N on O's site in amorphous In2O3 (at an O site originally bonded to In at 2.12 Å, In at 2.12 Å, In at 2.18 Å, In at 2.25 Å) was studied in r²SCAN (remark: a learned potential made the glass; not checked against measurements, and a related check on crystals missed; one site in one model), where its transition level above valence band (+1/-1) equals 0.54 eV. gaseous CoCp(N2) (name: (cyclopentadienyl)(dinitrogen)cobalt) was studied in r2SCAN-D4//ωB97X-D3(BJ) (remark: not checked against measurements; not a one-electron transition, so may not be a spectrum's first strong band), where its anion vertical detachment energy equals 1.03 eV. Al on S's site in free-standing monolayer 2H-WS2 was studied in rev-vdW-DF2 (remark: not checked against measurements), where its formation energy when neutral (from fcc Al and α-S) equals 4.08 eV. the aqueous conversion of [Sn(NO3)(H2O)3]⁺ (roughly square pyramidal, singlet, ligand bound by 2 O) to [Sn(NO3)(H2O)4]⁺ (square pyramidal, singlet, ligand bound by 1 O) (balanced by liquid water; ligand, in any protonation state: nitrate) was studied in PBE0-D3(BJ)/SMD//B3LYP-D4 with no outer waters (remark: not checked against measurements), where its standard Gibbs energy change at 25 °C equals 15.9 kJ/mol. Within r²SCAN, an isolated Cu atom dissolved in bond-switching-generated amorphous SiO2 of standard density (q = +1 e, averaged over the simulation cells) (remark: not checked against measurements; the glass is a bond-switching model) is found to have a barrier to migrate 10 Å from its lowest site of 0.74 eV. Within ωB97M-V/SMD//B3LYP-D4 with no outer waters, the aqueous [Mn(NH3)3(H2O)3]³⁺ ion (octahedral environment, total spin 2) is found to have a lowest Wiberg bond order from Mn to ammonia of 0.40, a highest Wiberg bond order from Mn to ammonia of 0.42, a lowest Wiberg bond order from Mn to water of 0.17 and a highest Wiberg bond order from Mn to water of 0.27. gallium-doped tetragonal Hf0.5Zr0.5O2 (space group P42/nmc) with Ga on 6.25% of its cation sites and compensating vacancies on 1.56% of its O sites (in-plane lattice fixed to the polar phase's (001) plane at -1% biaxial strain, most stable orientation of this phase, one Hf15Zr15Ga2O63 special quasirandom structure) was studied in HSE06 on r2SCAN+rVV10 geometries (remark: not checked against measurements), where its theoretical band gap (counting any defect levels) equals 5.8 eV. interstitial H in amorphous In-Ga-Zn-O with an In:Ga:Zn atomic ratio of 1:3:2 (Δμ = 0 relative to ½H2, EF = CBM, sample 4 with 168 atoms) was studied in HSE (remark: a learned potential made the glass; the activation energy is too high, to judge by measurements), where its lowest formation energy plus long-range migration barrier (charge +1) equals 0.59 eV. gaseous Ni(O)H⁻ (triplet, anion of: hydridooxonickel) was studied in ωB97X-D3(BJ), where its Hirshfeld charge on the Ni atom equals -0.15 e, its Hirshfeld charge on the O atom equals -0.59 e, its Hirshfeld charge on the H atom equals -0.26 e, its Hirshfeld spin population on the Ni atom equals 1.39, its Hirshfeld spin population on the O atom equals 0.60 and its Hirshfeld spin population on the H atom equals 0.01. gaseous MnO2F⁻ (quartet, anion of: fluorodioxomanganese) was studied in ωB97X-D3(BJ) (remark: a ground state's spin is unsure), where its Mn-O distance (center to ligand) equals 1.617 Å, its Mn-F distance equals 1.811 Å, its F-Mn-O angle equals 120 degrees and its O-Mn-O angle equals 120 degrees. Within ωB97X-D3(BJ), an intermediate in the gas-phase ligand-exchange reaction ZrF4 + BH3 → ZrHF3 + BH2F (singlet state, old and new bonds both present) is found to have an entropy at 298 K and 1 bar relative to the separated reactants of -131.9 J/(mol K), a Zr-B distance (additional bond between the two reactants) of 2.40 Å, a Zr-B Mayer bond order (additional bond between the two reactants) of 0.31, a Zr-H distance (additional bond between the two reactants) of 2.23 Å, a Zr-H Mayer bond order (additional bond between the two reactants) of 0.20 and a total Hirshfeld charge on the first reactant's atoms of 0.07 e. Within r2SCAN+rVV10, a free-standing (101) film of 8 cation layers cut from polar orthorhombic (Pca21) Hf0.5Zr0.5O2 (polar axis c, Hf and Zr in alternate planes, with 1 × (O²⁻ added on the positive face and O²⁻ taken off on the negative face) per 37 Å² cell) (remark: not checked against measurements; it may have no barrier to the lower form; only metastable) is found to have a mean bond length in cation layer 1 (counted from the polarization's positive face) of 2.082 Å, a mean bond length in cation layer 2 (counted from the polarization's positive face) of 2.133 Å, a mean bond length in cation layer 3 (counted from the polarization's positive face) of 2.157 Å, a mean bond length in cation layer 4 (counted from the polarization's positive face) of 2.160 Å, a mean bond length in cation layer 5 (counted from the polarization's positive face) of 2.136 Å and a mean bond length in cation layer 6 (counted from the polarization's positive face) of 2.132 Å. The etch step (*O)SiF3 + CH3F(g) → *OCH3 + SiF4(g) (CH3F breaking the last Si-O back bond; once the site has reacted with 1 HF) on amorphous SiO2 with 4.1 F per nm² (at the Si that starts bonded to F at 1.56, F at 1.57, F at 1.57 and O at 1.61 Å, whose 1.61 Å bond breaks, 1.45 nm² cell) was studied in transition-state theory on RPBE//r2SCAN+rVV10 (remark: r2SCAN+rVV10 missed its lab check on barriers; one patch of a glass that a learned potential made; one site of one small amorphous model; the surface is metastable, as it has a lower form), where its log10 of the rate of crossing the barrier in s⁻¹ (from the gas at 1 Torr, per free site, 25 °C) equals -47.5, its log10 of the rate of crossing the barrier in s⁻¹ (from the gas at 1 Torr, per free site, 250 °C) equals -26.5 and its log10 of the rate of crossing the barrier in s⁻¹ (from the gas at 1 Torr, per free site, 600 °C) equals -15.1. Within r2SCAN+rVV10, a shorted SrRuO3(001)/BaTiO3(001)/SrRuO3(001) MFM stack (tetragonal P4mm ferroelectric, RuO2 electrode termination) (17 cation planes thick, ending in BaO, cubic perovskite SrRuO3 strained to fit the film, abrupt single-domain model, with La in place of all the outermost cations at its top interface, polarized away from the top interface) (remark: not checked against measurements) is found to have an out-of-plane strain in the film's middle (relative to the bulk at the same in-plane lattice) of -0.3 % and a mean out-of-plane polar cation-anion offset in the bulk of 0.14 Å. C6H6 adlayer on the Si-terminated Mo3Si (110) facet (surface cell area 2.03 nm²) was studied in rev-vdW-DF2, where its work function (2.0 per nm²) equals 4.21 eV, its mean Bader charge per adsorbate (2.0 per nm²) equals -0.01 e, its work function (2.5 per nm²) equals 4.14 eV, its mean Bader charge per adsorbate (2.5 per nm²) equals -0.01 e, its work function (3.0 per nm²) equals 4.12 eV and its mean Bader charge per adsorbate (3.0 per nm²) equals -0.02 e. the gas-phase reaction TaCl4(OCH2CF3) → TaCl4 + OCH2CF3 was studied in ωB97M-V//PBE0-D3(BJ) (remark: not checked against measurements; unsure, as CCSD(T) disagrees), where its bond dissociation enthalpy at 298 K equals 371.6 kJ/mol, its Gibbs energy of reaction at 298 K and 1 bar equals 314 kJ/mol, its Gibbs energy of reaction at 500 K and 1 bar equals 273 kJ/mol and its Gibbs energy of reaction at 700 K and 1 bar equals 232 kJ/mol. gaseous CClI (name: chloroiodomethylene) was studied in ωB97M-V//ωB97X-D3(BJ), where its electronic energy of the triplet relative to the singlet equals 0.62 eV. Within rev-vdW-DF2, the reaction Ru(CH2CHCH2)* → Ru(CH2CCH2)* + H* on Ru(0001) (remark: this method puts whole depositions too far uphill) is found to have a reaction energy (each species adsorbed separately) of -0.13 eV. Within r²SCAN, the (Sn_Si + Pt_Si) complex in Si (net spin moment: 0 μB for charge +2, 1 μB for charge +1) (remark: one charge would lose its carrier to a band) is found to have a mass-weighted displacement ΔQ between the charge states (+2/+1) of 2.21 amu^½ Å and a largest displacement of an atom between the charge states (+2/+1) of 0.11 Å. a two-atom system of uncharged Cu and Sb in free space (lowest-energy electronic solution found, vs. two non-interacting atoms) was studied in scalar-relativistic Hartree-Fock (remark: not checked against measurements), where its interaction energy (1.3 Å apart) equals 41.71 eV, its interaction energy (1.4 Å apart) equals 27.21 eV, its interaction energy (1.5 Å apart) equals 17.69 eV, its interaction energy (1.6 Å apart) equals 11.49 eV, its interaction energy (1.8 Å apart) equals 4.657 eV and its interaction energy (2 Å apart) equals 1.605 eV. Within HSE, the Co_i defect in C in Fd-3m, No. 227 is found to have a distance from the Co atom to its nearest neighbour, C (charge +1) of 1.72 Å, a distance from the Co atom to its nearest neighbour, C (charge 0) of 1.68 Å and a distance from the Co atom to its nearest neighbour, C (charge -1) of 1.72 Å. Within r2SCAN+rVV10+SOC, Mo-site Ge in free-standing 2H-MoSe2 single layer (remark: such values missed their lab check) is found to have a transition level above valence band (+1/0) of -0.04 eV, a transition level below conduction band (+1/0) of 1.50 eV, a transition level relative to the vacuum level (+1/0) of -5.52 eV, a transition level above valence band (0/-1) of 0.76 eV, a transition level below conduction band (0/-1) of 0.70 eV and a transition level relative to the vacuum level (0/-1) of -4.72 eV. An O atom (bonded to 4 Zn; 3.86 Å from the defect) at interstitial H (charge -1; as a hydroxyl; nearest metals Zn at 2.4 Å, Zn at 2.4 Å, In at 2.6 Å, Zn at 2.7 Å and Zn at 2.7 Å) in amorphous In-Ga-Zn oxide (In:Ga:Zn = 1:3:6) was studied in r²SCAN (remark: such values missed their lab check; a learned potential made the glass; metals trap two of the electrons, and in HSE06 such forms are almost never as stable as charge +1), where its quadrupole coupling C_Q of ¹⁷O equals 2.97 MHz and its field-gradient asymmetry η equals 0.60. the gas-phase dissociation (CF3)2C=CH2 → CF3CCH2 + CF3 (parent molecule: hexafluoroisobutene) was studied in ωB97M-V//ωB97X-D3(BJ) (remark: not checked against measurements), where its bond dissociation energy at 0 K equals 4.61 eV. A Si atom (bonded to 3 Si at 2.35 to 2.49 Å; 2.0 Å from the defect's centre; 7.8 Å into the Si from the interface) at a Si vacancy (charge 0; 8.8 Å into the Si from the interface) in a stack of model structure 3 for the SiO2-on-Si(001) system was studied in PBEsol ΔSCF on HSE06 geometries (remark: atoms' shifts narrowly missed their lab check; one small model of the interface; the frozen core made Si's shifts 12% too large in test molecules), where its final-state (screening) part of the Si 2p shift (relative to the same atom without the defect) equals -0.42 eV. Within ωB97M-V/C-PCM//B3LYP-D4, the aqueous cleavage of the Sc-N bond of Sc(OH)2(H2O)-NHSc(OH)2(H2O) (a cluster model of ScN) by H3PO4 (3 further explicit waters, etchant at 1 mol/L, a path on which the metal first binds the new group) (remark: this method missed its lab check; the change with temperature is unreliable; rough, as its top isn't a saddle; the metal has fewer neighbors than in many solids, so may react far more easily than its film; the metal may hold too few waters; ωB97M-V's barriers on metals are below measured ones; forms with a further bridge, which can be much lower, were left out) is found to have a log10 of the Eyring rate per bond in s⁻¹ (80 °C, 1 mol/L of etchant) of 3.4 and a log10 of the Eyring rate per bond in s⁻¹ (160 °C, 1 mol/L of etchant) of 4.9. Within HSE, the (N_O + Ga_Zn) complex in InGaZnO4 in P2/m, No. 10 (ordered-cation model, ground-state structure for each q) (remark: not checked against measurements) is found to have a relaxation volume (charge +1, Fermi level at the valence band top) of 2.9 Å³ and a relaxation volume (charge +1, Fermi level at the conduction band bottom) of 6.6 Å³. Within PBE0-D3(BJ)//ωB97X-D3(BJ), gaseous AlH(NEtMe2) (name: (ethyldimethylamine)hydridoaluminium) (remark: not checked against measurements; more diffuse functions might bind the anion more; the ion is at best metastable; a dipole-bound anion wouldn't show in this basis) is found to have an adiabatic electron affinity (the anion is in loosely held pieces) of -0.23 eV. Within RPBE on rescaled r2SCAN geometries, a suspended 0.95 nm diameter [110]-oriented nanowire of WSi2 in I4/mmm, No. 139 (longitudinal transport at 300 K, one 24-atom W8Si16 unit per period) (remark: not checked against measurements; partly reconstructed from the ideal cut) is found to have a ballistic conductance of 2.49 G₀, a ballistic conductance per cross-sectional area of 0.267 ×10¹⁵ S/m², a ratio to the bulk's ballistic conductance per area of 2.01 and a ratio to the bulk's conductivity (at the same constant relaxation time) of 1.08. Within LAK, TiAs2 in Pnnm (r2SCAN structure, axes c < a < b) is found to have a product ρλ of resistivity and mean free path (constant mean free path, along a) of 116 ×10⁻¹⁶ Ω m², a product ρλ of resistivity and mean free path (constant mean free path, along b) of 42.4 ×10⁻¹⁶ Ω m², a product ρλ of resistivity and mean free path (constant mean free path, along c) of 58.2 ×10⁻¹⁶ Ω m² and a product ρλ of resistivity and mean free path (constant mean free path, from the conductivity's mean over directions) of 60.7 ×10⁻¹⁶ Ω m². Within LDA, polar orthorhombic (Pca21) HfO2 with uncompensated vacancies on 3.12% of the O sites (stress-free, Hf32O62 cell, single domain, axis 1 the long one and 3 along the polarization as counted from fluorite) (remark: not checked against measurements) is found to have an elastic constant C11 of 420 GPa, an elastic constant C22 of 400 GPa, an elastic constant C33 of 365 GPa, an elastic constant C23 of 131 GPa, an elastic constant C13 of 131 GPa and an elastic constant C12 of 170 GPa. Within HSE06 on r2SCAN geometries, an O atom (bonded to 1 In, 2 Ga and 1 Zn; 3.18 Å from the defect) at an O vacancy holding two H (charge +2; as one H on metal and a hydroxyl; the missing O was bonded to 3 In; nearest metals In at 2.0 Å, In at 2.2 Å, In at 2.2 Å, Ga at 3.0 Å and Zn at 3.1 Å) in amorphous InGaZnO_x (In/Ga/Zn molar ratio 4/2/3) (remark: such values missed their lab check; a learned potential made the glass) is found to have a quadrupole coupling C_Q of ¹⁷O of -1.82 MHz.